Crystal; Case; Method; Remark; Standard Gibbs free energy change at 25 °C [kJ/mol]
aqueous conversion of [Mg(C5H7O2)(H2O)4]⁺ (octahedral, singlet, ligand bound by 2 carbonyl O) to [Mg(C5H7O2)(H2O)3]⁺ (trigonal bipyramidal, singlet, ligand bound by 2 carbonyl O); "balanced by liquid water; ligand, in any protonation state: acetylacetonate"; r2SCAN-D4/SMD//B3LYP-D4 with no outer waters; not checked against measurements; 13.4
aqueous conversion of [MoO2(HPO4)(OH)(H2O)2]⁻ (distorted octahedral, singlet, ligand bound by 1 phosphoryl O, protonated at phosphoryl O) to [MoO2(HPO4)(OH)(H2O)]⁻ (octahedral, singlet, ligand bound by 2 phosphoryl O, protonated at phosphoryl O); "balanced by liquid water; ligand, in any protonation state: phosphate"; ωB97M-V/SMD//B3LYP-D4 with no outer waters; not checked against measurements; -8.2
aqueous conversion of [ZrF4(H2O)4] (dodecahedral, singlet) to [ZrF4(H2O)2] (octahedral, singlet); balanced by liquid water; r2SCAN-D4/SMD//B3LYP-D4 with no outer waters; not checked against measurements; -21.9
the aqueous conversion of [Co(C2H7NO)(OH)(H2O)3]⁺ (octahedral, quartet, ligand bound by 1 alcohol OH and 1 amine N, protonated at coordinated alcohol O) to [Co(C2H7NO)(OH)(H2O)4]⁺ (octahedral, quartet, ligand bound by 1 amine N, protonated at alcohol O); "balanced by liquid water; ligand, in any protonation state: ethanolamine"; LC-ωPBE-D3(BJ)/SMD//B3LYP-D4 with no outer waters; not checked against measurements; 12.3
conversion of singlet distorted octahedral [MgF(OH)(H2O)4] to singlet trigonal bipyramidal [MgF(OH)(H2O)3] in aqueous solution; balanced by liquid water; PBE0-D3(BJ)/SMD//B3LYP-D4 with no outer waters; not checked against measurements; -7.7
aqueous conversion of [Mn(NH3)(OH)(H2O)4]⁺ (octahedral, sextet) to [Mn(NH3)(OH)(H2O)3]⁺ (trigonal bipyramidal, sextet); balanced by liquid water; LC-ωPBE-D3(BJ)/SMD//B3LYP-D4 with no outer waters; not checked against measurements; -3.6
aqueous conversion of [Fe(C2H4NO2)(H2O)4]²⁺ (octahedral, sextet, ligand bound by 1 O on N and 1 carbonyl O, protonated at amide N) to [Fe(C2H5NO2)(OH)(H2O)4]²⁺ (octahedral, sextet, ligand bound by 1 carbonyl O, protonated at O on N and amide N); "balanced by liquid water; ligand, in any protonation state: acetohydroxamate"; LC-ωPBE-D3(BJ)/SMD//B3LYP-D4 with no outer waters; not checked against measurements; 42.5
the aqueous conversion of [Sc(SO4)(H2O)5]⁺ (pentagonal bipyramidal, singlet, ligand bound by 2 sulfuryl O) to [Sc(SO4)(H2O)7]⁺ (square antiprismatic, singlet, ligand bound by 1 sulfuryl O); "balanced by liquid water; ligand, in any protonation state: sulfate"; LC-ωPBE-D3(BJ)/SMD//B3LYP-D4 with no outer waters; not checked against measurements; 37.4